Calculated properties

Q: What does ωB97X-D3(BJ) give for the pre-reaction complex of the gas-phase ligand exchange Zr(C2H5)F3 + Zn(C2H5)2 → Zr(C2H5)2F2 + Zn(C2H5)F (singlet spin state)?
A: The d(Zn–F) for the bond formed by the reaction is 2.80 Å and the Zn–F Mayer BO (bond made in the reaction) is 0.04.